{"formula": "Y6GaAlN8", "sg": "P3m1", "case": "on the lattice of In6GaAlN8", "xc": "DFT-PBE", "electron effective mass [m₀]": 0.44}
{"formula": "B2Al2N3P", "sg": "Pm, No. 6", "xc": "WC", "remark": "doubtful", "electron effective mass [m₀]": 0.45}
{"formula": "CuCrS2", "sg": "R3m", "case": "+2% biaxial strain in the (0001) plane, other dimensions held", "xc": "DFT-PBEsol", "remark": "doubtful: the gap is so narrow that the bands may be inverted", "electron effective mass [m₀]": 0.64}
{"formula": "InCrO3", "sg": "R3c, No. 161", "xc": "DFT-PBEsol", "electron effective mass [m₀]": 0.37}
{"formula": "CdZn2Te3", "sg": "C222, No. 21", "xc": "AM05", "remark": "doubtful: the gap is so narrow that the bands may be inverted", "electron effective mass [m₀]": 0.05}
{"formula": "Sc2Ge2S5", "sg": "P-3m1, No. 164", "xc": "rVV10", "electron effective mass [m₀]": 0.39}
{"formula": "Ga5AlP4As2", "sg": "P3m1, No. 156", "case": "-1.6% uniaxial deformation along [11-20]", "xc": "DFT-PBE", "remark": "doubtful", "electron effective mass [m₀]": 0.22}
{"formula": "Ga2Al2GeO8", "sg": "Cm, No. 8", "xc": "DFT-PBEsol", "electron effective mass [m₀]": 0.33}